We ran DFT-LDA on the point defect Al_{Sn} (site 5 of 5) in monoclinic Y2Rh3Sn5 (space group P21, #4) (sublattice concentration 1/20) (remark: doubtful: it includes the strain energy of another functional's geometry) and found that its substitution energy is 0.11 eV.

We ran HSE06 hybrid DFT on the point defect Ir_{Ta} in monoclinic TaTe4 (space group C2/c, #15) (sublattice concentration 1/6) (remark: doubtful: it includes the strain energy of another functional's geometry) and found that its substitution energy is 2.36 eV.

When the point defect W_{Hf} in 1T-HfTe2 (sublattice concentration 1/9) is calculated with r2SCAN+rVV10 (remark: doubtful), the substitution energy is 3.97 eV.

When the point defect Se_{Sb} (next to 4 Ga) in monoclinic InGa4As2Sb3 (space group Cm, #8) (sublattice concentration 1/9) is calculated with r2SCAN meta-GGA (remark: doubtful), the substitution energy is -0.02 eV.

We ran r2SCAN+rVV10 on Nb substituting for Se in Na2H4NiSe2O10 (space group P-1) (1 in 4) (remark: doubtful: it includes the strain energy of another functional's geometry) and found that its substitution energy is -5.31 eV.

We ran DFT-LDA on the point defect Co_{Ir} in tetragonal Ti2Ir2Au (space group P4/mbm, #127) (sublattice concentration 1/12) (remark: doubtful: it includes the strain energy of another functional's geometry) and found that its substitution energy is 0.64 eV.

We ran r2SCAN meta-GGA on Nb substituting for W in HfWO5 (space group Cc) (1 in 4) (remark: doubtful) and found that its substitution energy is -0.37 eV.

We ran r2SCAN+D3(BJ)-ATM on vanadium at the Ti position in α-Ti2O3 (sublattice concentration 1/16) (remark: doubtful: it includes the strain energy of another functional's geometry) and found that its substitution energy is 1.00 eV.

When the point defect Ge_{In} in cubic Ni6In2N (space group Fm-3m, #225) (sublattice concentration 1/8) is calculated with SOGGA, the substitution energy is -0.23 eV.

We ran GGA-PBEsol on Cu substituting for Ni in V7Ni (space group I4/mmm) (1 in 4) and found that its substitution energy is 0.88 eV.

We ran r2SCAN+D3(BJ) on Te substituting for As (site 3 of 4) in InGa3As4 (space group Pm) (1 in 16) (remark: doubtful) and found that its substitution energy is 1.03 eV.

When the point defect B_{C} (site 3 of 5) in rhombohedral WTi2Si2C5 (space group R3m, #160) (sublattice concentration 1/20) is calculated with PET-OMAD-S (machine-learned potential), the substitution energy is 2.07 eV.